First-principles data

* CaAu4In2Sn (R-3m): PET-OMat-S (machine-learned potential) G_VRH 7.55 GPa, modulus of elasticity (Hill average) 21.73 GPa, second-order elastic constant C11 70.14 GPa, second-order elastic constant C12 53.32 GPa, second-order elastic constant C13 54.04 GPa, second-order elastic constant C33 71.11 GPa
* Cu8Al (I4/mmm): GFN1-xTB (tight binding) bulk modulus B0 59 GPa
* ordered Ba0.5Sr0.5Zn2O3 (C2/m, No. 12): GGA-PBEsol calculated lowest direct bandgap 1.337 eV
* ordered Ga0.375Al0.625P0.875As0.125 (R3m, No. 160): TM directional harmonic mean hole mass ⟨1/mh*⟩⁻¹ 0.378 m₀
* Co1 Rh3 Sc2 Sn2 (Fmmm, No. 69), +1.5% uniaxial strain along [100]: HSE calculated band gap 0.0 eV
* ordered NaTa0.5Nb0.5O3 (Imm2, No. 44): MACE-MPA-0 (machine-learned potential) lowest zone-centre optic mode frequency (negative when imaginary) -110.8 cm⁻¹
* Bi2InO4F (C2/m): GGA-PBEsol cell volume per atom 14 Å3/atom
* ordered FrPtBr1.5Cl1.5 (R-3m, No. 166): PET-MAD-S 1.6 (machine-learned potential) (remark: without LO-TO splitting) maximum zone-center phonon frequency (no LO-TO splitting) 236 cm⁻¹
* Ag2 Mg1 O4 Si1 (I-4, No. 82): SCAN electron band mass 0.38 m₀
* Ac2 Hf1 N2 Te2 (I4/mmm, No. 139): SevenNet-0 (machine-learned potential) cell volume per atom 23 Å3/atom
* ordered PtIn0.75Al0.25 (I4/mmm, No. 139): GGA-PBEsol (remark: without LO-TO splitting) maximum zone-center phonon frequency (no LO-TO splitting) 238 cm⁻¹
* C10Br22 (P-1), -0.8% biaxial strain in the (100) plane: r²SCAN+D3(BJ) d_max from C to its first coordination shell 1.597 angstrom, strain perpendicular to the (100) plane 0.714 %
* Rh3Zn (Imm2), +1.5% biaxial strain in the (100) plane, other dimensions held: v2-sregTM near-Fermi-level density of states (DOS, window half-width ≈ 0.2 eV) 0.762 states/eV per atom, Fermi velocity averaged over the Fermi surface 3.918 10⁵ m/s
* ordered In0.75Al0.25Sb0.75P0.25 (P3m1, No. 156): PET-OMAD-S (machine-learned potential) second-order elastic constant C44 19.54 GPa, Voigt-Reuss-Hill Poisson ratio ν_VRH 0.298, empirically predicted hardness HV 3.335 GPa, polycrystalline longitudinal elastic wave velocity vl 3.850 km/s, transverse elastic wave velocity in the polycrystal 2.064 km/s, Debye temperature from elastic wave velocities 219.1 K
* Ta4Al23 (P63/mmc), on the lattice of V4Al23: r²SCAN lowest zone-centre optic mode frequency (negative when imaginary) 63.96 cm⁻¹
* Ba5 Si1 (P4/mmm, No. 123): optPBE-vdW near-Fermi-level density of states (DOS, window half-width ≈ 0.2 eV) 1.439 states/eV per atom